Q: What does DFT-HSE06 give for the zirconium vacancy (V(Zr)) in Zr₃HfO₈ (#1) (site 1a at 0.0 0.5 0.56)?
A: The charge-state transition level (0/-) referenced to the VBM is 1.68 eV, the charge-state transition level (0/-) under the CBM is 3.88 eV, the charge-state transition level (-/2-) referenced to the VBM is 1.79 eV, the charge-state transition level (-/2-) under the CBM is 3.77 eV, the charge-state transition level (2-/4-) referenced to the VBM is 1.94 eV and the charge-state transition level (2-/4-) under the CBM is 3.62 eV.

Task: estimate the DD-RSH-CAM result for an indium atom occupying a tin lattice site (In(Sn)) in SnBiBS₄ (#4) (remark: further charges may be stable).
Answer: charge-state transition level (+/-) referenced to the VBM 1.12 eV and charge-state transition level (+/-) under the CBM 1.11 eV

Q: What does DFT-HSE06 give for a hydrogen interstitial defect (Hᵢ) in AlInN₂ (#26)?
A: The charge-state transition level (+/0) referenced to the VBM is 2.48 eV and the charge-state transition level (+/0) under the CBM is 0.03 eV.

Q: What does r²SCAN+rVV10 with HSE06 band edges give for interstitial Se in Cd2SeS (P-4m2)?
A: The charge-state transition level (2+/+) referenced to the VBM is 0.21 eV, the charge-state transition level (2+/+) under the CBM is 1.55 eV, the charge-state transition level (+/0) referenced to the VBM is 0.50 eV and the charge-state transition level (+/0) under the CBM is 1.26 eV.